Computed values

According to r2SCAN+rVV10, cesium aluminum chloride (CsAlCl4) (space group Pnma) has a formation energy from the elements of -2.14 eV atom⁻¹.